Compound, Theory, Remark, Average Born dynamical charge of indium [e], Average Born dynamical charge of magnesium [e], Average Born dynamical charge of oxygen [e], Average Born dynamical charge of tin [e], Average Born dynamical charge of tungsten [e]
In2O3-MgO-SnO2-WO3 glass (molar ratio 22.7:33.1:23.3:20.9), r²SCAN+rVV10, a learned potential made the glass, 3.34, 2.21, -2.05, 4.04, 5.48